Calculated properties

LiSb3O4Cl2 (space group Amm2) / r2SCAN+rVV10 / E_form: -1.6 eV per atom
BaCaBiBr (space group #166), neutral antisite Br on the Bi sublattice, 32-site supercell / r2SCAN+D3(BJ)-ATM / cell spin magnetic moment: 2 Bohr magnetons / largest on-site spin moment: 0.116 Bohr magnetons
CoRhAs₂S₂ (space group #4) / HLE17 (remark: doubtful) / harmonic average of the effective mass of holes over crystal directions: 0.444 m₀
MgTaPt2 (space group P4/mmm), (110) surface, 8.1 Å film / r2SCAN meta-GGA / average nearest-neighbor distance: 2.745 Å / extent of the slab's atomic coordinates along the surface normal: 6.846 Å / minimum interatomic distance: 2.682 Å
B2 CoAl (space group Pm-3m), Sc substituting for Al, 1 in 16 / DFT (PBEsol) / DOS within ~0.4 eV of E_F: 0.493 states/eV per atom
Hf₂CuGe, (010)-oriented film, thickness ≈ 8 Å, indices referred to the ordered cell, Zn substituted for the outermost Cu / HSE06 hybrid DFT / DOS within ~0.2 eV of E_F: 0.620 states/eV per atom
Fe₄CoGa (space group #123) / r2SCAN meta-GGA / atomic volume: 12 Å3/atom
cubic Laves phase YCo₂, Sr-for-Y substitution, doped with 25% strontium / optPBE-vdW / DOS within ~0.4 eV of E_F: 1.269 states/eV per atom / spin polarisation of the electronic states near the Fermi level: -44.58 % / cell spin magnetic moment: 6.333 Bohr magnetons / largest on-site spin moment: 0.947 Bohr magnetons
CdAl₂Te₄ (space group #111), Ge-for-Al substitution, 1 out of 8 / HSE06 hybrid DFT / ΔE_sub: 2.0 eV
Mo₆Ni₇(101̄1) (space group #166), 8.0 Å thick / HSE06 hybrid DFT / theoretical band gap E_g: 0.0 eV
AgCu5 (space group Cmmm), (010) surface, 10.9 Å film / DFT-LDA / electron work function: 4.8 eV
Nb₄NiAs(101) (space group #124), 3.9 Å thick / DFT (PBEsol) / electron work function: 4.2 eV
cubic double perovskite strontium aluminum tantalate, Lu-for-Ta substitution, 1 out of 4 / r2SCAN meta-GGA / unit-cell edge length a: 7.865 Å / ⟨d_NN⟩ (dopant site, 6-fold coordination): 2.130 Å / lattice volume change on a per-atom basis: 2.757 %
Ni₃Zn₄ (space group #176) / HSE06 hybrid DFT / DOS within ~0.4 eV of E_F: 0.342 states/eV per atom
Ta₂NbMoSe₈ (space group #187) / DFT-LDA / DOS within ~0.4 eV of E_F: 0.550 states/eV per atom
MgZnCdSe2Te (space group Cmc21) / r2SCAN meta-GGA / E_form: -0.9 eV per atom
ordered Mg₀.₂₅Cd₀.₅Zn₀.₂₅O (space group #12) / r2SCANh / theoretical largest energy gap near the Fermi level: 2.016 eV / theoretical E_LUMO − E_HOMO: 2.016 eV
ordered In₀.₂₅Ga₀.₇₅Se (space group #221) / optB88-vdW / E_form: -0.4 eV per atom
HgGa2Se2, (010) film, about 9 Å thick ({11-20} on the underlying hexagonal axes), with Te for the outermost Se / DFT (PBEsol) / ionization potential: 4.8 eV
Rh₂Ga₅ (space group #2), neutral antisite Ga on the Rh sublattice, Rh-rich environment, 28 atoms per supercell / r2SCAN meta-GGA / formation energy E_f: 3.6 eV
Hf₂Zr₂WC₅ (space group #160), Mo-for-Hf substitution (site 2 of 2), 1 out of 6 / HSE06 hybrid DFT (remark: doubtful: the cells may differ in a second way, such as a distortion that only some of them made, so their differences needn't come from the stated change) / DOS within ~0.4 eV of E_F: 0.181 states/eV per atom
ordered In₀.₅Al₀.₅Se (space group #160) / PET-OMat-S (machine-learned potential) (remark: without LO-TO splitting) / highest Γ-point phonon frequency: 333 cm^-1
Bi₆TeO₁₂ (space group #148), Ge-for-Bi substitution, doped with 16.7% germanium / HSE06 hybrid DFT / theoretical largest energy gap near the Fermi level: 1.920 eV / theoretical E_LUMO − E_HOMO: 1.920 eV / cell spin magnetic moment: 1 Bohr magnetons / largest on-site spin moment: 0.162 Bohr magnetons
Hf₂InN(112̄0) (space group #160), 8.0 Å thick / r2SCAN meta-GGA / average nearest-neighbor distance: 2.360 Å / extent of the slab's atomic coordinates along the surface normal: 6.431 Å / minimum interatomic distance: 2.061 Å
Sr5S4Se (space group C2/m), (100) surface, 12.3 Å film / HSE06 hybrid DFT / average nearest-neighbor distance: 2.861 Å / extent of the slab's atomic coordinates along the surface normal: 10.86 Å / minimum interatomic distance: 2.731 Å
Sr₂PdGe₂ (space group #12), neutral Ge-site vacancy (3-fold site), 30-site supercell / HSE06 hybrid DFT / DOS within ~0.4 eV of E_F: 0.431 states/eV per atom
MgMo₂Ni₂Rh (space group #107) / DFT (PBEsol) / E_form: -0.1 eV per atom
BaCa₂MgSi₂O₈ (space group #147), Fe-for-Si substitution, 1 out of 6 / HSE06 hybrid DFT (remark: doubtful) / theoretical largest energy gap near the Fermi level: 2.273 eV
MgPd₂Ga (space group #123), neutral antisite Ga on the Pd sublattice, 32-atom cell, chemical potentials of the pure elements / DFT (PBEsol) / formation energy E_f: 1.2 eV
CuGa2Te4, (101) film, about 10 Å thick (on the ordered crystal's own axes), with Se for the outermost Te / DFT (PBEsol) / average nearest-neighbor distance: 2.474 Å / out-of-plane distance between the outermost atoms: 8.847 Å / nearest-neighbour distance from a substitution site to the rest of the slab: 2.295 Å
K₃ScCl₆ (space group #148), Pb-for-Sc substitution, 1 out of 4 / PET-OMat-S (machine-learned potential) / ΔE_sub: 5.1 eV
NiSn₃ (space group #176) / HSE06 hybrid DFT / DOS within ~0.2 eV of E_F: 0.307 states/eV per atom